Task: estimate the transition-state theory on optB88-vdW//r2SCAN+rVV10 result for bis(ethylcyclopentadienyl)ruthenium adsorbed on clean β-Mo$_2$N-type tetragonal W$_2$N(001) (1.46 nm² supercell, gas pressure 10 Pa) (remark: not checked against measurements; crowded by its periodic images; its electronic state is in doubt; the adsorbed molecule has a nearly broken bond; the slab has a lower form).
Answer: log10 of the equilibrium fractional coverage by the intact molecule at 250 °C, ignoring reactions 0.0

Q: What does rev-vdW-DF2//r2SCAN+rVV10 give for the reaction MoH2(C5H5)* + H2 → MoH3* + CpH on amorphous WO3 with 4.1 OH per nm² (a model of tungsten's native oxide), carrying the product of O-H* + MoCp2H2 → O-MoH2(C5H5)* + CpH (1.46 nm² surface unit cell) (remark: not checked against measurements; one patch of a glass that a learned potential made)?
A: The energy of the separated products relative to the separated reactants is 1.62 eV.

Task: estimate the transition-state theory on r2SCAN+rVV10 result for tricarbonyl(trimethylenemethane)ruthenium adsorbed on a full inhibitor layer of 2,2,6,6-tetramethyl-3,5-heptanedione (enol) (bound by Hthd → C11H19O2* + ½ H2; 1.3 per nm²) on bare Cu(111) (1.48 nm² cell) (remark: not checked against measurements; the inhibitors move aside, over an unknown barrier; with estimated vibrations).
Answer: log10 of the frequency factor for molecular desorption in s⁻¹ at 250 °C 18.1, log10 of the molecular desorption rate constant in s⁻¹ at 250 °C 11.3 and log10 of the molecular desorption rate constant in s⁻¹ at 350 °C 12.4

Q: What does transition-state theory on optB88-vdW//r2SCAN+rVV10 give for bis(ethylcyclopentadienyl)ruthenium adsorbed on a full inhibitor layer of benzoic acid (bound by PhCOOH → C7H5O2* + ½ H2; 1.9 per nm²), less one molecule per cell, on bare Ru(0001) (1.57 nm² cell) (remark: not checked against measurements; the inhibitors move aside, over an unknown barrier; with estimated vibrations)?
A: The Arrhenius activation energy E$_a$,des for desorption of the intact molecule, T = 250 °C is 2.42 eV, the log10 of the molecular desorption rate constant in s⁻¹ at 150 °C is -10.4, the log10 of the molecular desorption rate constant in s⁻¹ at 250 °C is -4.9 and the log10 of the molecular desorption rate constant in s⁻¹ at 350 °C is -1.1.